Simulation summary

Calculations on the (100) surface of Mn2Ga2Ge (C2/m) (ending in half a plane of Ge over MnGa) with DFT (r2SCAN) yield a specific surface energy of 1.14 J/m2.

Calculations on Ni replacing Sn in orthorhombic BaS4SnZn (Fdd2) (Wyckoff site 16b, x = 0.07, y = 0.38, z = 0.29, growth conditions minimizing the defect formation energy) with r2SCAN+rVV10 with HSE06 band edges (remark: further charges may be stable) yield a formation energy (EF = Eg/2) of 1.60 eV.

Calculations on tetragonal BaFe2O5Y (P4/mmm) with r2SCAN+U yield a Fe–O nearest-neighbor distance of 1.99 Å, an Y–O nearest-neighbor distance of 2.42 Å and a Ba–O nearest-neighbor distance of 2.78 Å.

With hybrid DFT (HSE06), we obtain for S on N's site next to S on N's site in wurtzite GaN (P63mc) (remark: shallow levels aren't counted) an only thermodynamically stable charge state of 2 e.

Calculations on a neutral missing Se atom in tetragonal La4O7Se3Si2 (I41/amd) (4a position, fractional coordinates 0, 0.75, 0.12, selenium-rich environment) with DFT (r2SCAN) yield an E_f of 4.40 eV.

With r2SCAN with HSE06 band edges, we obtain for interstitial O in Sr4RhTaO8 (Cmmm) (in the growth that favours it most) (remark: further charges may be stable) a formation energy (EF = Eg/2) of 1.23 eV.

Calculations on the rhombohedral Ba3CaO6Ru (10-11) surface (R-3c) (O-terminated, with BaCa beneath, from the bulk band edges) with hybrid DFT (HSE06) yield an ionization potential (IP) of 2.77 eV.

Calculations on the (011) surface of NbVO5 (Pnma) (ending in O over half a plane of O and V, from the bulk band edges) with DFT (r2SCAN) yield an ionization potential (IP) of 9.22 eV.

With DFT (r2SCAN), we obtain for an isolated Sc solute atom in rhombohedral Ca2Cu3Rh (R-3m) (remark: it replaces Ca; with a chemical potential of -0.38 eV for the replaced atom) a solution energy relative to the elemental solute of -0.73 eV.

With r2SCAN with HSE06 band edges, we obtain for a missing Al atom in hexagonal AlBeLa3S7 (P63) (remark: further charges may be stable) a (-/3-) thermodynamic transition level above the valence band edge of 0.59 eV and a (-/3-) thermodynamic transition level below the conduction band edge of 2.42 eV.

Calculations on Ba vacancy in CaAl2Si2-type BaCd2As2 (P-3m1) with hybrid DFT (HSE06) yield a (0/-) thermodynamic transition level above the valence band edge of 0.01 eV, a (0/-) thermodynamic transition level below the conduction band edge of 0.97 eV, a (-/2-) thermodynamic transition level above the valence band edge of 0.05 eV and a (-/2-) thermodynamic transition level below the conduction band edge of 0.93 eV.

Calculations on antisite Zn on the N sublattice in orthorhombic N3TaZn2 (Cmc21) (on the 4a site, fractional coordinates 0, 0.35, 0.86) with r2SCAN with HSE06 band edges (remark: further charges may be stable) yield a ZPL (h⁺ capture at q = +1) of 1.78 eV, a relaxation energy E_rel (hole capture, initial charge +1) of 0.69 eV, an emission maximum assuming radiative hole capture by a center of charge +1 of 1.10 eV and a FWHM at 300 K of the luminescence from hole capture by a centre of charge +1 of 0.48 eV.